* α-quartz SiO$_{2}$, F$_{i}$-C$_{O}$ complex, net charge +1 e: r2SCAN (remark: such values missed their lab check) initial-state ΔE$_{B}$(O 1s), defective minus perfect crystal, for a single atom 2.7 Å from the defect centre (lower signed value of 2 site types there) 1.19 eV, initial-state O 1s core-level binding energy shift relative to the pristine crystal for an atom 2.7 Å from the defect center (higher value of 2 inequivalent site types at that distance) 1.36 eV, initial-state O 1s core-level shift ΔE$_{B}$ with respect to the perfect crystal for the atom at 2.8 Å from the defect centre 1.48 eV, initial-state O 1s core-level shift ΔE$_{B}$ with respect to the perfect crystal for the atom at 3.0 Å from the defect centre 0.71 eV, initial-state O 1s core-level shift (CLS, binding-energy scale) from the perfect lattice for one atom in the shell 3.1 Å from the defect center, ranked 3rd of the shell's 3 site classes by decreasing value 0.72 eV, O 1s binding-energy shift from the defect-free crystal in the initial-state approximation (average of 2 atoms 3.1 Å from the defect center, 2nd highest shift of 3 distinct groups at that distance) 0.84 eV